Calculated properties

Crystal, Space group, Case, Functional, Remark, Result
"single W atom adsorbed at an A-type, square-microfaceted step of Re(0001)", -, -, transition-state theory on r2SCAN+rVV10, this method missed its lab check on barriers, step-edge diffusion hop rate per path along the lower side of the step at 25 °C 0.014 s⁻¹; step-edge diffusion hop rate per path along the lower side of the step at 100 °C 11 s⁻¹; step-edge diffusion hop rate per path along the lower side of the step at 250 °C 20000 s⁻¹; step-edge diffusion hop rate per path along the lower side of the step at 400 °C 1.3e+06 s⁻¹
Ge(111) with one H bonded to every outermost Ge atom, -, "etch step (*Ge)2GeI2 + I2(g) → (*Ge)GeI3 + *GeI (I2 breaking the Ge-Ge back bond; once the site has reacted with 1 HI), lateral cell area of 1.25 nm²", HSE06-D3(BJ)//r2SCAN+rVV10, "not checked against measurements; a ligand bridges two atoms, which the equation doesn't show; other bonds change too", E(product) − E(separated reactants) 0.44 eV
bare α-Al2O3(0001), -, "Cl atom (bonded to P; one of 3 alike) of intact adsorbed PCl3, coverage 0.73 per nm²", HSE06 ΔSCF on r2SCAN+rVV10 geometries, "not checked against measurements; at best metastable, as a reacted form is lower; less sure, as electrons probably drifted into a level that the hole pulls down", Cl 2p3/2 core-electron binding energy shift (ΔCEBE) relative to Cl bound to P in an isolated PCl3 molecule -0.01 eV
F_i in amorphous InGaZnO4 generated with a cooling rate of 3 K/ps, -, site-averaged, HSE06 (relaxed in HSE06), a learned potential made the glass; not checked against measurements; a lower hop is often missed; one hop doesn't show how mobile it is, minimum migration barrier for a single F hop in the -1 charge state 0.98 eV
the reaction CuI* + Al* → AlI* + Cu* on Cu(111), -, -, harmonic transition-state theory on r2SCAN+rVV10//rev-vdW-DF2, "the same calculation in rev-vdW-DF2 missed its lab check on barriers; the saddle is only one stage's, and another may be higher; a lower minimum lies just before the saddle; DFT didn't follow the whole path", base-10 logarithm of the per-site forward rate constant in s⁻¹ at 200 °C and unit coverages 12.7; base-10 logarithm of the per-site forward rate constant in s⁻¹ at 300 °C and unit coverages 12.6; base-10 logarithm of the per-site forward rate constant in s⁻¹ at 400 °C and unit coverages 12.5
a-InGaZnO (In:Ga:Zn = 3:1:2), -, "O atom (of a hydroxyl; neighbours Zn at 1.92 Å (which has 4 O), Zn at 2.03 Å (5 O), Zn at 2.15 Å (4 O); H at 0.973 Å; 0.97 Å from the defect) at interstitial H (charge +1; as a hydroxyl; nearest metals Zn at 2.4 Å, Zn at 2.5 Å, Zn at 2.7 Å, Zn at 2.8 Å and Ga at 3.1 Å)", LAK ΔSCF on r2SCAN geometries, "a learned potential made the glass; without the cell's charged background, about 0.2 eV higher per unit of positive charge", O 1s BE shift vs. mean O BE of the defect-free film 1.97 eV
β-Ga2O3, No. 12, "chlorine substitutional on oxygen neighboring a magnesium substitutional on gallium, charge 0, on the Ga site with 6 O at 1.94 to 2.07 Å and the O site with 3 Ga at 1.84 to 1.94 Å, atom: Cl with 2 Ga at 2.24 to 2.38 Å, 1 Mg at 2.40 Å and 3 O at 2.84 to 2.87 Å, part of the defect", r²SCAN, -, QTAIM atomic charge of Cl in the ground state -0.68 e
"transfer of one hydrogen atom from AlH(CH3)2* to the surface, leaving Al(CH3)2*, on Cl-modified RhAl(110) (Al/Rh-terminated, 5.9 preadsorbed Cl/nm²)", -, simulation cell of 1.01 nm² in the surface plane, RPBE//rev-vdW-DF2, "a bond is so stretched that an adsorbate may be little more than its pieces; the layer rearranges into a higher form than its reference, and a lower one may exist; it may split as it lands", forward activation barrier from the adsorbed reactant 0.06 eV
monoclinic ZrO2, No. 14, "carbon substitutional on oxygen neighboring a strontium substitutional on zirconium, charge -2, on the O site with 4 Zr at 2.15 to 2.27 Å, atom: C with 1 O at 1.55 Å, 3 Zr at 2.09 to 2.33 Å and 1 Sr at 2.54 Å, part of the defect", r²SCAN, -, QTAIM atomic charge of C in the ground state -0.97 e
rhombohedral LaAlO3, -, "calcium substitutional on lanthanum neighboring hydrogen in an interstitial position, charge 0, atom: O with 1 H at 0.99 Å, 2 Al at 1.95 to 2.05 Å and 3 La at 2.55 to 2.94 Å, 1.0 Å from the defect", HSE06 ΔSCF on r2SCAN geometries, such values missed their lab check, "E_B(O 1s) − E_B(O 1s, perfect crystal) 2.24 eV"
a-In-Zn-O (cation ratio In:Zn = 1:2), -, "O atom (bonded to 1 In and 3 Zn; 2.54 Å from the defect) at interstitial H (charge -1; as a hydroxyl; nearest metals Zn at 2.4 Å, In at 2.5 Å, Zn at 2.6 Å, In at 2.7 Å and Zn at 2.7 Å)", LAK on r2SCAN geometries, "such values missed their lab check; a learned potential made the glass; it may ionize in a larger cell; metals trap two of the electrons, and in HSE06 such forms are almost never as stable as charge +1", ¹⁷O NMR quadrupolar coupling parameter C_Q 2.16 MHz
Hf0.5Zr0.5O2 (polar orthorhombic Pca2₁) doped with Er on 6.25% of the cation sublattice and charge-balanced by vacancies on 1.56% of O sites, -, "on a (001) polar-phase template at 0% epitaxial strain, in its own energetically favored orientation, one Hf15Zr15Er2O63 quasirandom configuration", r²SCAN, not checked against measurements, pseudocubic short-axis length 5.065 Å; intermediate pseudocubic lattice parameter 5.105 Å; pseudocubic long-axis length 5.277 Å
NbB2, P6/mmm, Ga on Nb's site, r²SCAN, -, QTAIM atomic charge q(Ga) 1.18 e; atomic magnetic moment of gallium 0 μ_B; relaxation volume ΔV_rel -0.3 Å3; nearest Ga–B separation 2.44 Å; nearest Ga–Nb separation 3.10 Å
gaseous ZrCl3, -, name: zirconium trichloride, binary-encounter-Bethe (BEB) theory on G0W0 levels//ωB97X-D3(BJ), not checked against measurements, "σ_ion (total, electron impact, 70 eV) 14.7 Å²; σ_ion (total, electron impact, 100 eV) 14.0 Å²; σ_ion (total, electron impact, 200 eV) 10.8 Å²; σ_ion (total, electron impact, 500 eV) 6.19 Å²; σ_ion (total, electron impact, 1000 eV) 3.71 Å²"
AlN, -, "zinc substitutional on aluminum neighboring a vacancy on the nitrogen sublattice, N↑ − N↓ equivalent to 1 μB at q = -1 and 0 μB at q = -2", HSE, "such barriers missed their lab check, and real ones can be far lower", "classical e⁻ capture barrier (CCD curve crossing, q_initial = -1) 0.12 eV; Marcus barrier for electron capture in charge state -1 0.12 eV"
the second transition state in the aqueous cleavage of the Si-N bond of Si(NHSiH3)(NH2)2-NHSiH3 (a cluster model of silicon nitride) by F⁻ with NH4⁺, -, "3 further explicit waters, etchant at 1 mol/L, its parts already together, associative path; at this point: H transfer", ωB97M-V/SMD//B3LYP-D4, -, Wiberg bond order between the central Si and the leaving N 0.50; q_IAO(central Si) 1.73 e; charge of the departing N atom in the intrinsic atomic orbital basis -1.06 e